DFT results

Calculations on a Ga atom (neighbours O at 1.82, 1.83, 1.86 and 1.93 Å; nearest metal Ga at 3.03 Å; 4.93 Å from the defect) at an O vacancy (charge +1; the missing O was bonded to 2 Ga and 1 Zn; nearest metals Ga at 1.9 Å, Zn at 2.0 Å, Ga at 2.2 Å, Ga at 3.2 Å and Ga at 3.5 Å) in gallium zinc oxide (amorphous, 2 Ga per 1 Zn) with HSE06 on r2SCAN geometries (remark: not checked against measurements; a learned potential made the glass; this method's Ga and In couplings were 30 to 70% too small in two measured radicals; the isotropic part lacks core polarization; this form is never the stable one in HSE06) yield a ⁶⁹Ga isotropic hyperfine coupling constant of 45.7 MHz, a smallest-magnitude principal value of the ⁶⁹Ga hyperfine tensor of 43.7 MHz, an intermediate-magnitude principal value of the ⁶⁹Ga hyperfine tensor of 44.3 MHz and a largest-magnitude principal value of the ⁶⁹Ga hyperfine tensor of 49.1 MHz.
With HSE06 on r2SCAN geometries, we obtain for a Ga atom (neighbours O at 1.84, 1.88, 1.89, 2.00 and 2.24 Å; nearest metal Ga at 2.92 Å; 2.05 Å from the defect) at an O vacancy (charge +1; the missing O was bonded to 2 In and 2 Ga; nearest metals Ga at 2.1 Å, In at 2.2 Å, In at 2.2 Å, Ga at 2.6 Å and Ga at 3.1 Å) in amorphous In-Ga oxide (In:Ga = 1:5) (remark: not checked against measurements; a learned potential made the glass; this method's Ga and In couplings were 30 to 70% too small in two measured radicals; the isotropic part lacks core polarization; this form is never the stable one in HSE06) a ⁶⁹Ga isotropic hyperfine coupling constant of 95.0 MHz, a smallest-magnitude principal value of the ⁶⁹Ga hyperfine tensor of 87.0 MHz, an intermediate-magnitude principal value of the ⁶⁹Ga hyperfine tensor of 89.0 MHz and a largest-magnitude principal value of the ⁶⁹Ga hyperfine tensor of 109 MHz.
Calculations on a Ga atom (neighbours O at 1.80, 1.80, 1.87 and 1.88 Å; nearest metal Ga at 2.86 Å; 2.11 Å from the defect) at an O vacancy (charge +1; the missing O was bonded to 3 Ga; nearest metals Ga at 1.8 Å, Ga at 2.1 Å, Ga at 3.0 Å, Ga at 3.2 Å and Ga at 3.3 Å) in amorphous Ga2O3 with DFT-r2SCAN (remark: not checked against measurements; a learned potential made the glass; this method's Ga and In couplings were 30 to 70% too small in two measured radicals; the isotropic part lacks core polarization; this form is never the stable one in HSE06) yield a ⁶⁹Ga isotropic hyperfine coupling constant of 11.9 MHz, a smallest-magnitude principal value of the ⁶⁹Ga hyperfine tensor of 5.6 MHz, an intermediate-magnitude principal value of the ⁶⁹Ga hyperfine tensor of 7.6 MHz and a largest-magnitude principal value of the ⁶⁹Ga hyperfine tensor of 22.6 MHz.
Calculations on a Ga atom (neighbours O at 1.86, 1.86, 1.93, 1.95 and 1.98 Å; nearest metal In at 2.99 Å; 2.12 Å from the defect) at an O vacancy (charge +1; the missing O was bonded to 1 In and 3 Ga; nearest metals Ga at 1.8 Å, Ga at 2.1 Å, Ga at 2.5 Å, In at 2.5 Å and Ga at 3.2 Å) in amorphous In-Ga-Zn oxide (In:Ga:Zn = 1:4:1) with LAK on r2SCAN geometries (remark: not checked against measurements; a learned potential made the glass; the isotropic part lacks core polarization; this form is never the stable one in HSE06) yield a ⁶⁹Ga isotropic hyperfine coupling constant of -5.5 MHz, a smallest-magnitude principal value of the ⁶⁹Ga hyperfine tensor of 0.7 MHz, an intermediate-magnitude principal value of the ⁶⁹Ga hyperfine tensor of -8.4 MHz and a largest-magnitude principal value of the ⁶⁹Ga hyperfine tensor of -9.0 MHz.
Calculations on a Ga atom (neighbours O at 1.82, 1.84 and 1.86 Å; nearest metal Ga at 3.04 Å; 1.7 Å from the defect) at an O vacancy (charge +1; the missing O was bonded to 3 Ga; nearest metals Ga at 1.7 Å, Ga at 1.8 Å, Ga at 1.9 Å, Zn at 3.5 Å and Zn at 3.5 Å) in amorphous In-Ga-Zn oxide (In:Ga:Zn = 1:3:2) with HSE06 on r2SCAN geometries (remark: not checked against measurements; a learned potential made the glass; this method's Ga and In couplings were 30 to 70% too small in two measured radicals; the isotropic part lacks core polarization; this form is never the stable one in HSE06) yield a ⁶⁹Ga isotropic hyperfine coupling constant of 566 MHz, a smallest-magnitude principal value of the ⁶⁹Ga hyperfine tensor of 528 MHz, an intermediate-magnitude principal value of the ⁶⁹Ga hyperfine tensor of 531 MHz and a largest-magnitude principal value of the ⁶⁹Ga hyperfine tensor of 638 MHz.
With HSE06 on r2SCAN geometries, we obtain for a Ga atom (neighbours O at 1.86, 1.87, 1.87 and 1.88 Å; nearest metal Ga at 2.84 Å; 4.26 Å from the defect) at an O vacancy (charge +1; the missing O was bonded to 2 Ga and 2 Zn; nearest metals Zn at 1.9 Å, Ga at 2.0 Å, Ga at 2.5 Å, Zn at 2.6 Å and Zn at 3.1 Å) in gallium zinc oxide (amorphous, 1 Ga per 1 Zn) (remark: not checked against measurements; a learned potential made the glass; this method's Ga and In couplings were 30 to 70% too small in two measured radicals; the isotropic part lacks core polarization; this form is never the stable one in HSE06) a ⁶⁹Ga isotropic hyperfine coupling constant of 74.6 MHz, a smallest-magnitude principal value of the ⁶⁹Ga hyperfine tensor of 71.0 MHz, an intermediate-magnitude principal value of the ⁶⁹Ga hyperfine tensor of 71.3 MHz and a largest-magnitude principal value of the ⁶⁹Ga hyperfine tensor of 81.4 MHz.
Calculations on a Ga atom (neighbours O at 1.86, 1.92, 1.92 and 1.94 Å; nearest metal Ga at 2.83 Å; 2.12 Å from the defect) at an O vacancy (charge +1; the missing O was bonded to 3 Ga and 1 Zn; nearest metals Ga at 1.7 Å, Ga at 2.1 Å, Ga at 2.1 Å, Zn at 2.7 Å and Ga at 3.5 Å) in gallium zinc oxide (amorphous, 5 Ga per 1 Zn) with DFT-r2SCAN (remark: not checked against measurements; a learned potential made the glass; this method's Ga and In couplings were 30 to 70% too small in two measured radicals; the isotropic part lacks core polarization; this form is never the stable one in HSE06) yield a ⁶⁹Ga isotropic hyperfine coupling constant of 209 MHz, a smallest-magnitude principal value of the ⁶⁹Ga hyperfine tensor of 178 MHz, an intermediate-magnitude principal value of the ⁶⁹Ga hyperfine tensor of 183 MHz and a largest-magnitude principal value of the ⁶⁹Ga hyperfine tensor of 265 MHz.
With LAK on r2SCAN geometries, we obtain for a Ga atom (neighbours O at 1.83, 1.84 and 1.92 Å; nearest metal Ga at 2.95 Å; 1.56 Å from the defect) with the most spin in its sphere at an O vacancy (charge +1; the missing O was bonded to 2 Ga and 1 Zn; nearest metals Ga at 1.5 Å, Ga at 1.6 Å, Zn at 3.0 Å, Zn at 3.1 Å and Zn at 3.5 Å) in In-Ga-Zn oxide (amorphous, 1:3:6 metal atomic ratio) (remark: not checked against measurements; a learned potential made the glass; the isotropic part lacks core polarization; this form is never the stable one in HSE06) a ⁶⁹Ga isotropic hyperfine coupling constant of 1517 MHz, a smallest-magnitude principal value of the ⁶⁹Ga hyperfine tensor of 1455 MHz, an intermediate-magnitude principal value of the ⁶⁹Ga hyperfine tensor of 1457 MHz and a largest-magnitude principal value of the ⁶⁹Ga hyperfine tensor of 1638 MHz.